Computed values

TaNb2Au6 (space group R-3m) by BEEF-vdW → density of states N(E) averaged over approximately EF ± 0.4 eV 0.404 states/eV per atom, frequency of the highest optical mode at Γ in the computed cell 170.8 cm⁻¹, mixing energy relative to NbAu2 and TaAu2 in the P6/mmm structure -1.032 meV/atom
CaEu3Sn8 (space group P-3m1) by HISS (remark: doubtful: it relaxed to a cell whose proportions differ from the given one's by over 8%) → density of states N(E) averaged over approximately EF ± 0.4 eV 0.091 states/eV per atom, DOS spin polarization near EF 22.30 %, largest atomic spin magnetic moment 7.008 μB, mixing energy relative to CaSn2 and EuSn2 in the P-3m1 structure -0.654 meV/atom
Fe3Co2Ni (space group P2/m) by HSE03 (remark: doubtful: the cell isn't fully relaxed) → density of states N(E) averaged over approximately EF ± 0.4 eV 0.332 states/eV per atom, DOS spin polarization near EF -29.23 %, largest atomic spin magnetic moment 3.401 μB
Ti2TaNbCu8 (space group C2/m), (010) biaxial strain, ε = -1% by HSE06 hybrid DFT → density of states N(E) averaged over approximately EF ± 0.4 eV 0.342 states/eV per atom, E_strain 2.890 meV/atom, mean in-plane stress σ∥ (positive = tensile) -3.528 GPa
Sr2Ir2InSi (space group P4mm) by r2SCAN+rVV10 → density of states N(E) averaged over approximately EF ± 0.4 eV 0.434 states/eV per atom
NiPt2Te6 (space group R-3) by HSE12 → density of states N(E) averaged over approximately EF ± 0.4 eV 0.284 states/eV per atom
TaVCu6Zn4 (space group I4/mmm) by r2SCAN+SOC → density of states N(E) averaged over approximately EF ± 0.4 eV 0.474 states/eV per atom
V3Mn2Pd (space group P4/mmm) by DFT-LDA → density of states N(E) averaged over approximately EF ± 0.4 eV 0.809 states/eV per atom